Calculated properties

GLLB-SC run on CdInGaSe4 in I-4 finished: mh* (harmonic average over directions) = 0.354 m_e
GLLB-SC run on AsB3O6 in C2, +1% uniaxial strain along [001] (remark: doubtful) finished: mh* (harmonic average over directions) = 4.402 m_e
PBE+D3(BJ) run on ordered Cd0.5Zn0.5S0.5Se0.5 in P3m1 finished: mh* (harmonic average over directions) = 0.321 m_e
DFT-PBE run on ZrSn3S8 in R-3m, -2% strain applied along the [0001] axis (remark: doubtful) finished: mh* (harmonic average over directions) = 0.494 m_e
mBJ run on SnSiN2O in Cc (remark: doubtful) finished: mh* (harmonic average over directions) = 2.540 m_e
DFT-PBE run on ordered Hf0.5Ti0.5O2 in Pmmm, shear strain of +6.75% between the [100] and [010] directions finished: mh* (harmonic average over directions) = 2.586 m_e, elastic strain energy = 17.88 meV atom⁻¹, τ = 7.212 GPa
AM05 run on ordered Sn0.5Si0.25Ge0.25O2 in Pmmm, (001) biaxial strain, ε = -1% finished: mh* (harmonic average over directions) = 1.805 m_e, elastic strain energy = 3.886 meV atom⁻¹, mean in-plane stress σ∥ (positive = tensile) = -5.889 GPa
GFN1-xTB (tight binding) run on W4S7Se in P3m1, +1.8% shear strain between [1-100] and [0001] finished: mh* (harmonic average over directions) = 0.757 m_e, elastic strain energy = 0.228 meV atom⁻¹, τ = 0.228 GPa
DFT-PBE run on K2ZnZrO4 in F-43m finished: mh* (harmonic average over directions) = 3.247 m_e
DFT-r2SCAN run on LuYAl2O6 in Imm2 (remark: doubtful) finished: mh* (harmonic average over directions) = 1.053 m_e
PBE+D3(BJ) run on ordered In0.5Ga0.5AlSe3 in Pm finished: mh* (harmonic average over directions) = 0.748 m_e
DFT-PBEsol run on PSN in Amm2 finished: mh* (harmonic average over directions) = 0.573 m_e, GH = 48.77 GPa, aggregate Young's modulus Y (VRH) = 127.2 GPa
SCAN run on ordered Sn0.2Ge0.8Se0.2Te0.8 in Cm finished: mh* (harmonic average over directions) = 0.196 m_e
PBE+rVV10L run on MgSnO2 in P4mm, on the lattice of CdSnO2 finished: mh* (harmonic average over directions) = 1.149 m_e
DFT-PBEsol run on TaNSe in C2/m (remark: doubtful: the gap is so narrow that the bands may be inverted) finished: mh* (harmonic average over directions) = 0.772 m_e
DFT-PBE run on Sc3AlO6 in Cm finished: mh* (harmonic average over directions) = 2.357 m_e